Simulation summary

LAK on r2SCAN geometries gives an In atom (neighbours O at 2.05, 2.10, 2.13, 2.13 and 2.25 Å; nearest metal Ga at 2.86 Å; 2.65 Å from the defect) at interstitial H (charge +1; as a hydroxyl; nearest metals In at 2.5 Å, In at 2.6 Å, In at 2.7 Å, Zn at 2.9 Å and Ga at 3.2 Å) in InGaZnO4 in a low-density amorphous state at 4.75 g/cm³ (remark: such values missed their lab check, which had only other elements; a learned potential made the glass) a ¹¹⁵In C_Q of 307 MHz and a η_Q of 0.38.